Computed values

## Ba3Sc2O5Cl2 (I4/mmm, #139), copper interstitial (Cu_i)
r2SCAN, against HSE06's band edges results
depth of the donor charge transition level from the CBM: 1.19 eV
acceptor ionisation energy (E_A − E_V): 4.01 eV
depth of the deepest CTL from the closest band edge: 1.69 eV

## Sn5O6 (C2/c), (510) surface
r2SCAN results
specific surface energy: 0.48 J/m^2

## Na2Li2Mg2Sn6B9N9Se16 (P-6m2, #187)
r2SCAN+rVV10 results
average volume per atom: 18.9 A^3/atom

## Ir5Si4 (P-3m1, #164)
r2SCAN results
density: 13.13 g cm⁻³
crystal binding energy relative to isolated atoms: 6.57 eV/atom
N(E_F): 0.542 per eV per atom

## Ba2Bi2O5 (P21/c, #14)
r2SCAN+rVV10 results
shear modulus of elasticity: 27 GPa
tensile modulus: 69 GPa

## InGaSe3 (P31c, #159)
r2SCAN+rVV10 results
density: 5.33 g cm⁻³
energy above the convex hull of competing phases: 32 meV/atom
crystal binding energy relative to isolated atoms: 3.42 eV/atom

## Ba2Sr(O2)3 (C2/m, #12)
r2SCAN results
bulk modulus K: 79 GPa

## beta-CoGa, (110)-oriented surface, slab: large
r2SCAN results
r²SCAN ΔE_ads(H): -0.38 eV
r²SCAN ΔE_ads(S): -1.46 eV
r²SCAN adsorption energy difference ΔE_H* − ΔE_S*: 1.07 eV

## LiScU2O4Cl8 (P-1, #2)
r2SCAN+rVV10 results
bulk modulus K: 26 GPa

## La2MgSiN4 (P21/m, #11)
G0W0@r2SCAN results
calculated E_g (G0W0): 2.13 eV

## ZnGeO3 (P3112, #151)
r2SCAN results
density: 5.93 g cm⁻³
energy above the convex hull of competing phases: 23 meV/atom
crystal binding energy relative to isolated atoms: 4.52 eV/atom

## TiGeBAsO8 (P31, #144), neutral missing oxygen atom (VO)
HSE06 results
ΔM_tot per vacancy: 0.00 μB

## full-Heusler Na2TlSb
r2SCAN+rVV10 results
heat of formation: -0.42 eV/atom

## KZr2Se3S (Cmcm, #63)
r2SCAN+rVV10 results
average volume per atom: 29.1 A^3/atom

## Ta11O2 (P1)
r2SCAN results
density: 16.05 g cm⁻³
energy above the convex hull of competing phases: 67 meV/atom
crystal binding energy relative to isolated atoms: 7.78 eV/atom
N(E_F): 0.60 per eV per atom

## Lu3Ni25 (P3m1, #156)
r2SCAN results
average volume per atom: 12.2 A^3/atom

## Sc2Ti3B2C4 (P63/mmc), (10-18) surface
r2SCAN results
specific surface energy: 2.68 J/m^2

## Fe4(SeO3)3(SeO4)3 (P-1, #2)
r2SCAN+U results
heat of formation: -1.06 eV/atom

## IrSe2 (P-3m1, #164), (0001)-oriented surface, sites: 1
RPA, on RPBE's structures results
adsorption energy ΔE_ads of H at the random-phase approximation (RPA) level: -0.49 eV
adsorption energy of CO in the random phase approximation: -0.06 eV
RPA adsorption energy of H relative to that of CO: -0.42 eV

## Ta4NbC5 (I4/m, #87), ion: H, by: interstitial, directions: 1
r2SCAN (on a learned potential's structures, which DFT didn't relax again where its forces were small, with any size correction from that potential's own relaxations) results
migration energy E_m of H_i along the easiest route: 0.48 eV

## HfCu3 (P63/mmc, #194)
r2SCAN results
net magnetization: 0.00 μB/atom

## HgAl4O7 (C2/c, #15)
HSE06 results
calculated minimum vertical gap between the valence and conduction bands: 3.89 eV
calculated E_g^SOC: 3.88 eV

## CsY3F10 (Fm-3m, #225)
r2SCAN results
net magnetization: 0.00 μB/atom

## Bi12Se19 (R-3m, #166)
r2SCAN+rVV10 results
average volume per atom: 29.0 A^3/atom